Simulation summary

Within r²SCAN+rVV10, Bi2Sc (I4/mmm, no. 139) is found to have an average Bader volume per Sc atom of 13.2 Å^3 and an average Bader volume per Bi atom of 35.0 Å^3. C6H18N2O10Te2V2 (P21/c) was studied in r²SCAN+U+rVV10 shifted to the HSE06 gap, where its n_b(589 nm) equals 1.88, its index of refraction at 589 nm along a principal axis tilted 25° from a equals 1.90 and its 589 nm refractive index for polarization 23° off the c-axis equals 1.97. Within r2SCAN, CuLa4Ru (C2/c, no. 15) is found to have a mean Bader charge on lanthanum atoms of 0.94 e, a mean Bader charge on ruthenium atoms of -2.03 e and a mean Bader charge on copper atoms of -1.75 e. InMgZr2 (I4/mmm, no. 139) was studied in r2SCAN, where its absolute value of eQV_zz/h at the zirconium nucleus equals 18.3 MHz, its highest ν_NQR(Zr) equals 5.48 MHz, its V_zz at the In nucleus equals -5.32 ×10²¹ V/m², its electric field gradient asymmetry η at the indium nucleus equals 0.05, its absolute value of eQV_zz/h at the indium nucleus equals 99.3 MHz and its highest ν_NQR(In) equals 16.5 MHz. Br3InLiNa (P2_1/m, no. 11) was studied in r²SCAN+rVV10 shifted to the HSE06 gap, where its optical absorption edge at 1 μm⁻¹ (direct transitions only) equals 3.83 eV, its calculated optical absorption onset relative to E_g equals 0.08 eV, its optical absorption edge at 10 μm⁻¹ (direct transitions only) equals 4.39 eV, its absorption coefficient at 589 nm from direct transitions equals 0.00 per μm and its η_max of an ideal 0.5 μm thick solar cell (direct transitions only) equals 0.2 %. Cu2O (I4_1/amd, no. 141) was studied in r2SCAN, where its slope of E_g versus pressure equals -30.1 meV/GPa, its calculated band gap volume deformation potential equals 1.80 eV, its calculated hydrostatic deformation potential of the lowest direct gap (dE/d ln V) equals 2.33 eV and its incompressibility K equals 59.8 GPa. In the lab, Cu2O (Pn-3m) shows a bulk modulus of 105 GPa. FeGe2O6Zn (P2_1/c, no. 14) was studied in r²SCAN+U, where its total magnetic moment per atom equals 0.00 Bohr magnetons per atom. ThV2O7·2H2O (P-1, no. 2) was studied in r2SCAN, where its number of electrons in occupied 6d states per Th atom equals 1.3, its Th 6d-band center vs. VBM (occupied states) equals -3.07 eV, its number of electrons in occupied 5f states per Th atom equals 0.5, its Th 5f-band center vs. VBM (occupied states) equals -1.94 eV, its number of electrons in occupied 3d states per V atom equals 2.9 and its V 3d-band center vs. VBM (occupied states) equals -2.91 eV.